Computed values

Cu3Pt2Rh2 (space group C2/m, No. 12); PET-OMat-S (machine-learned potential); formation energy -0.03 eV per atom
Mn4PdAl5 (space group P4/mmm); PBEsol; formation energy -0.37 eV per atom
CuMg2As2O8 (space group P-1, No. 2); MS-B86bl (remark: doubtful: it includes the strain energy of another functional's geometry); formation energy -1.58 eV per atom
NbRbBr3 (space group P6_3/mmc, No. 194); r2SCAN; formation energy -1.37 eV per atom
Sn2CuMgSb4 (space group I-4, No. 82); PET-OMAD-S (machine-learned potential); formation energy 0.03 eV per atom
AgCaAs (space group P-6m2, No. 187); HSE06; formation energy -0.76 eV per atom
InGa2BSb4 (space group R3m); LAK (remark: doubtful: it includes the strain energy of another functional's geometry); formation energy 0.05 eV per atom
Sn3TiS7Se (space group R3m, No. 160); PBEsol; formation energy -0.59 eV per atom
RuNbTi2N4 (space group P-6m2, No. 187); PET-OMat-S (machine-learned potential); formation energy -0.86 eV per atom
SnAgPd2 (space group P4/mmm, No. 123); optPBE-vdW (remark: doubtful: it relaxed to a cell whose proportions differ from the given one's by over 8%); formation energy -0.31 eV per atom
AlCu3Ti2 (space group Cmmm, No. 65); r2SCAN; formation energy -0.18 eV per atom
PbNi2F6 (space group P-31m); AM05 (remark: doubtful: it includes the strain energy of another functional's geometry); formation energy -1.75 eV per atom